Formula, Space group, Case, Theory, Remark, Result
diamond cubic Si, #227, "interstitial titanium (Ti_i), charge +2, spin 1, about C3v symmetry, nucleus: Si with 4 Si at 2.34 to 2.47 Å and 1 Ti at 2.48 Å, 2.48 Å from the atom with the most spin, mean of 3 alike", DFT-HSE06, the isotropic part lacks core polarization, A_iso(²⁹Si) 17.2 MHz; silicon-29 dipolar hyperfine coupling constant (A∥ − A_iso)/2 -0.88 MHz
gaseous HfF3Cl⁻, -, "doublet, anion of: chlorotrifluorohafnium", ωB97X-D3(BJ), -, distance between the central Hf atom and a coordinating F atom 1.966 Å; Hf–Cl distance 2.470 Å; θ_min(Cl–Hf–F) 93 °; maximum Cl–Hf–F valence angle 154 °; minimum bond angle θ(F–Hf–F) 94 °; largest F–Hf–F bond angle 146 °
H2 adsorbed on Mo(321) precovered with 10.8 O per nm², -, 1.11 nm² cell, optB88-vdW//rev-vdW-DF2, the same calculation in rev-vdW-DF2 missed its lab check on clean surfaces; it may split as it lands; it binds differently on the clean surface, coverage-induced change in adsorption energy from the clean surface (positive if weaker) -0.01 eV
single O vacancy near where noncrystalline Al2O3 meets the (11-20) face of ZnO, -, "0.5 Å into the ZnO from interface 1, total charge +1, reaction: H in the O vacancy → the vacancy + H on a nearby anion", HSE06 + transition-state theory with a kT/h prefactor, one path at one site in one model; not checked against measurements, "log10 k_f (k_f in s⁻¹, ZPE-corrected) at 125 °C -9.2; log10 k_f (k_f in s⁻¹, ZPE-corrected) at 400 °C 0.1; log10 of the ZPE-corrected reverse rate constant in s⁻¹ at 125 °C 5.6; log10 of the ZPE-corrected reverse rate constant in s⁻¹ at 400 °C 8.8"
"Si2H6 adsorbed on hydroxylated hexagonal La2O3(0001), with 10.0 OH per nm²", -, "coverage 0.83 per nm², intact", rev-vdW-DF2//r2SCAN+rVV10, "not checked against measurements; one of several forms of this termination; the surface is metastable, as it has a lower form", ΔE_ads (negative means binding) -0.44 eV
Au7Rb4Sn2, #166, r2SCAN-relaxed structure, r2SCAN + Boltzmann transport with a constant mean free path, this method missed its lab check, "ordinary low-field Hall coefficient R_H for B ∥ a at 295 K (negative for electrons) -4.43 ×10⁻¹⁰ m³/C; ordinary weak-field Hall coefficient at 295 K with the field along the c axis (negative for electron-like carriers) -29.7 ×10⁻¹⁰ m³/C; ordinary R_H at 295 K (low-field limit, directional average, negative if electron-like) -12.8 ×10⁻¹⁰ m³/C"
amorphous form of Ga2O3, -, "Ga atom (bonded to 5 O; 3.09 Å from the defect) at an O vacancy holding one H (charge -1; as H on metal; the missing O was bonded to 3 Ga; nearest metals Ga at 1.6 Å, Ga at 1.6 Å, Ga at 2.1 Å, Ga at 3.3 Å and Ga at 3.4 Å)", LAK on r2SCAN geometries, "such values missed their lab check; a learned potential made the glass; metals trap two of the electrons, and in HSE06 such forms are almost never as stable as charge +1; the sign means little, as η is near 1", ⁷¹Ga QCC (C_Q) -9.9 MHz
"HfBr4 adsorbate on an a-Si2N2O slab (areal densities in nm⁻²: NH2 = 1.7, OH = 3.4, NH = 3.4)", -, "adsorbed as the whole molecule, 0.85 per square nanometre", ωB97M-V//r2SCAN+rVV10, "not checked against measurements; one small patch, and a learned potential made the glass; the surface is metastable, as it has a lower form", ΔE_ads (negative means binding) -1.89 eV
MgNi2Sn, Fm-3m, r2SCAN structure, DFT-r2SCAN, -, ⟨v_F⟩ 7.15 ×10⁵ m/s
amorphous In-Ga-Zn-O (In:Ga:Zn = 1:2:1), -, "Ga atom (neighbours O at 1.82, 1.85, 1.89 and 2.02 Å; nearest metal Ga at 2.80 Å; 2.25 Å from the defect) at an O vacancy (charge +2; the missing O was bonded to 2 Ga and 1 Zn; nearest metals Zn at 2.2 Å, Ga at 2.3 Å, Ga at 2.6 Å, Zn at 3.3 Å and Zn at 3.5 Å)", HSE06 ΔSCF on r2SCAN geometries, "not checked against measurements; a learned potential made the glass; without the cell's charged background, about 0.2 eV higher per unit of positive charge", core-electron binding energy shift ΔCEBE of Ga 2p from the Ga mean in the defect-free film 1.21 eV
gaseous SBr2, -, name: sulfur dibromide, B2GP-PLYP-D3(BJ)//ωB97X-D3(BJ), not checked against measurements, vertical IE 9.15 eV; vertical electron affinity (VEA) 0.89 eV; EA_adiab 2.25 eV; vertical detachment energy of the anion 3.58 eV
gas-phase dissociative ionization e⁻ + MoO2Cl2(NMe3) → MoO2Cl2⁺ + NMe3 + 2 e⁻, -, -, ωB97M-V//ωB97X-D3(BJ), not checked against measurements, thermochemical threshold at 0 K 12.56 eV
CH2C(O)CHC(C)O* dissociation into CH2C(O)CHCO* and C* on Ru(10-11), -, -, r2SCAN+rVV10//rev-vdW-DF2, the same calculation in rev-vdW-DF2 missed its lab check, activation energy from the adsorbed reactant 1.58 eV
gaseous MoCpMe2, -, name: (cyclopentadienyl)dimethylmolybdenum, ωB97M-V//ωB97X-D3(BJ), a ground state's spin is unsure, Mo(4d) character of the attached electron's orbital at the anion's equilibrium geometry 75 %; Mo(5s) character of the attached electron's orbital at the anion's equilibrium geometry 13 %; C(2p) character of the attached electron's orbital at the anion's equilibrium geometry 10 %; RMS radius of the excess-electron orbital in the relaxed anion 1.6 Å
monoclinic O2Zr, -, "iron dopant on a zirconium site (Fe_Zr), charge 0, spin 2, about C1 symmetry, nucleus: Zr with 7 O at 2.04 to 2.27 Å, 3.15 Å from the atom with the most spin", DFT-HSE06, hardly checked against measurements for such a metal; the ground state is unsure; the isotropic part is numerically unsure by about 3 MHz; the isotropic part lacks core polarization, A(⁹¹Zr) principal value (smallest in magnitude) -2.70 MHz; zirconium-91 principal hyperfine coupling (intermediate in magnitude) -3.45 MHz; ⁹¹Zr principal hyperfine coupling constant of largest magnitude -5.05 MHz
low-density amorphous InGaZnO4 (4.75 g/cm³), -, "In atom (neighbours O at 2.12, 2.15, 2.17, 2.20 and 2.23 Å; nearest metal Zn at 3.17 Å; 4.34 Å from the defect) at interstitial H (charge 0; as H on metal; nearest metals Zn at 1.7 Å, Ga at 2.0 Å, Zn at 3.3 Å, Zn at 3.7 Å and In at 3.7 Å)", DFT-r2SCAN, a learned potential made the glass; the structure isn't a minimum in HSE06; this method's Ga and In couplings were 30 to 70% too small in two measured radicals; the isotropic part lacks core polarization; this form is never the stable one in HSE06, isotropic ¹¹⁵In HFCC -49.2 MHz; smallest-magnitude eigenvalue of the In-115 hyperfine matrix -48.1 MHz; second-strongest principal hyperfine coupling to the indium-115 nucleus -49.6 MHz; largest-magnitude eigenvalue of the In-115 hyperfine matrix -49.9 MHz
gaseous ZrF3(NHMe2), -, name: (dimethylamine)trifluorozirconium, ωB97M-V//ωB97X-D3(BJ), not checked against measurements, EA_adiab 0.36 eV
single Ta-for-Mo substitution in a freestanding 2H-MoS2 monolayer strained in plane to ε_xx = ε_yy = +4%, -, -, DFT-HSE06, such values missed their lab check, E(0/-1) - E_VBM 0.53 eV; E_CBM - E(0/-1) 0.75 eV; position of the 0/-1 defect transition level relative to E_vac -5.62 eV
cesium–tungsten neutral-atom pair in isolation, -, "spin treatment: unrestricted, state: lowest found", scalar-relativistic LDA, unlike r2SCAN's, net number of unpaired electrons at 1.3 Å 1; net number of unpaired electrons at 2 Å 3
β-N4Si3, #176, "phosphorus-vacancy pair (P_Si–V_N), charge -1, spin 1/2, on the N site with 3 Si at a mean 1.74 Å, about C1 symmetry, nucleus: Si with 3 N at 1.80 to 1.81 Å, 2.69 Å from the atom with the most spin", DD-PBE0 on HSE06 geometries, this charge is never the stable one, ∫(ρ↑ − ρ↓) dV over the atom's Voronoi cell 0.201 electrons
bare Cu(111), -, "reaction BuSH → SH* + C4H9* (BuSH = butanethiol), 0.88 nm² cell", optB88-vdW//r2SCAN+rVV10, r2SCAN+rVV10 missed its lab check on barriers, activation energy E_a referenced to the adsorbed state 1.09 eV; E_TS relative to the separated reactants 0.09 eV
N_O in amorphous In-Ga-Zn-O (In:Ga:Zn = 2:1:3), -, "O site, d(Zn–O) = 1.88, 1.92 Å and d(In–O) = 2.04 Å in the defect-free cell", DD-PBE0, "a learned potential made the glass; not checked against measurements, and a related check on crystals missed; a single hole may be bound too weakly; one site in one model; includes a lasting rearrangement of the glass", E_CBM - E(+1/0) 0.18 eV; E(+1/0) - E_VBM 2.87 eV
gaseous SnCl3(NHMe)⁻, -, "doublet, anion of: trichloro(methylamido)tin", ωB97X-D3(BJ), -, shortest Sn–Cl bond length (central atom to ligand) 2.423 Å; longest center-to-ligand Sn–Cl distance 2.517 Å; Sn–N distance 2.034 Å; minimum bond angle θ(Cl–Sn–Cl) 101 °; largest Cl–Sn–Cl bond angle 154 °; θ_min(Cl–Sn–N) 92 °
the gas-phase dissociative electron attachment e⁻ + MoO2Cl(NMe2) → MoO2(NMe2) + Cl⁻, -, -, r2SCAN-D4//ωB97X-D3(BJ), not checked against measurements, thermochemical threshold at 0 K 0.91 eV